Within r²SCAN, VRu2 in Immm is found to have a ΔHf of 0.0 eV/atom.